Simulation summary

According to DFT-r2SCAN, tungsten ditelluride in Pnma has a volume of 27.9 A^3/atom. According to DFT-r2SCAN, the (0001) face of C5LiO2Ti6 in R-3m has a work function of 1.42 eV. At the HSEsol level, Cr4Ti5GeO18 in P1 (remark: the magnetic order is undecided) shows a net spin moment of 0.21 Bohr magnetons per atom. At the r²SCAN+rVV10 level, Zn7CoTe8 in F-43m shows a bulk elastic modulus of 52 GPa. At the Boltzmann equation in PET-OMat, on a structure that the potential relaxed and DFT didn't level, Cs2MnO3 in Cmce (temperature: 300) shows a mean lattice thermal conductivity κL at 300 K (BTE, machine learning potential) of 0.66 W m⁻¹ K⁻¹, a lattice thermal conductivity (LTC) along the highest-LTC direction, MLFF-based BTE, 300 K of 1.02 W m⁻¹ K⁻¹, a lowest directional lattice thermal conductivity at 300 K from the Boltzmann transport equation with a machine-learning interatomic potential of 0.47 W m⁻¹ K⁻¹, a ratio of largest to smallest principal lattice thermal conductivity at 300 K from the phonon Boltzmann equation with a machine-learnt potential of 2.17, a mean lattice contribution to the thermal conductivity at 300 K with all elements monoisotopic (Boltzmann equation, machine-learnt potential) of 0.66 W m⁻¹ K⁻¹ and a mean frequency-normalised phonon linewidth at 300 K from MLIP-based Boltzmann transport of 7.35 %. At the DD-RSH-CAM with spin-orbit coupling level, ordered Ge0.2Si0.8C in Imm2 shows a calculated difference between the lowest direct and fundamental band gaps (E_dir − Eg) in DD-RSH-CAM of 0.02 eV. According to the Bethe-Salpeter equation (on r²SCAN's bands), tin dioxide in I4/m has a lowest singlet exciton binding energy from the Bethe–Salpeter equation of 0.416 eV and an energy spacing from the lowest singlet exciton (S1) to the first nondark one of 373 meV. As measured, SnO2 (rutile, P42/mnm) has an exciton binding energy of 0.033 eV (single crystal, 1.3 K, Rydberg of series n = 2 to 5, exciton absorption series). At the DFT-HSE06 level, CuF4Li in P21/c shows a calculated direct band gap of 3.42 eV.